Computed values

wurtzite AlN with Ga on 83.3% of the cation sites, stress-free, one quasi-random Ga40Al8N48 cell, lowest unconstrained path found for polarization reversal in 48 formula units; HSE06 on r²SCAN+rVV10 geometries (remark: not checked against measurements); switching barrier 108.4 meV per formula unit
HfO$_2$:Ti (Pca2₁, Ti on 12.5% of cation sites), σ = 0, one Hf$_{28}$Ti$_4$O$_{64}$ SQS supercell, coherent polarization reversal with polar/spacer layer exchange; DFT (PBEsol) (remark: not checked against measurements); switching barrier 52.8 meV per formula unit; energy of the reversed state relative to the start, with the dopants left in place -0.3 meV per formula unit; spontaneous polarization (half the charge switched along c) 54.7 μC/cm²
noncentrosymmetric orthorhombic Pca2₁ polymorph of HfO$_2$, biaxial strain -1% in the (101) film plane, domain-wall-free switching through Pbcm with oxygen anions penetrating the cation planes; DFT (r2SCAN) (remark: not checked against measurements); switching barrier 174.0 meV per formula unit; spontaneous polarization (half the charge switched along c) 68.6 μC/cm²
AlN (wurtzite), Ca content 16.7% and Si content 16.7% of cation sites, unstressed, one Al$_{32}$Ca$_8$Si$_8$N$_{48}$ SQS, uniform polarity inversion across the flat-layer hexagonal state; DFT (LDA) (remark: not checked against measurements); switching barrier 260.4 meV per formula unit; energy of the reversed state relative to the start, with the dopants left in place -8.8 meV per formula unit; spontaneous polarization (half the charge switched along c) 128.8 μC/cm²
wurtzite Al0.67Sc0.33N with Be on 4.17% of the cation sites and O on 4.17% of the anion sites, stress-free, one quasi-random Al30Sc16Be2N46O2 cell, lowest unconstrained path found for polarization reversal in 48 formula units; DFT (PBEsol) (remark: not checked against measurements); switching barrier 55.0 meV per formula unit
Sc-doped polar orthorhombic Hf$_{0.5}$Zr$_{0.5}$O$_2$ (Pca2₁) with Sc on 6.25% of cation sites and charge-compensating vacancies on 1.56% of O sites, biaxially strained (0%) (111) film, single Hf$_{15}$Zr$_{15}$Sc$_2$O$_{63}$ SQS, coherent polarization reversal through the tetragonal structure; r²SCAN+rVV10 (remark: not checked against measurements); switching barrier 48.3 meV per formula unit; energy of the reversed state relative to the start, with the dopants left in place 6.3 meV per formula unit; spontaneous polarization (half the charge switched along c) 50.1 μC/cm²; spontaneous polarization (normal to the film) 29.1 μC/cm²
Mg-doped polar orthorhombic Hf$_{0.5}$Zr$_{0.5}$O$_2$ (Pca2₁) with Mg on 3.12% of cation sites and charge-compensating vacancies on 1.56% of O sites, ε = +1% (biaxial), (111) film, Zr$_{16}$Hf$_{15}$MgO$_{63}$ SQS supercell, uniform P reversal, spacer and polar layers trading places; DFT (PBEsol) (remark: not checked against measurements; the band's highest image may be no saddle; another path to the same state is lower); switching barrier 75.7 meV per formula unit
Sr-doped polar orthorhombic ZrO$_2$ (Pca2₁) with Sr on 3.12% of cation sites and charge-compensating vacancies on 1.56% of O sites, σ = 0, one Zr$_{31}$SrO$_{63}$ SQS supercell, coherent polarization reversal with polar/spacer layer exchange; r²SCAN+rVV10 (remark: not checked against measurements); switching barrier 44.1 meV per formula unit; energy of the reversed state relative to the start, with the dopants left in place 21.4 meV per formula unit; spontaneous polarization (half the charge switched along c) 48.6 μC/cm²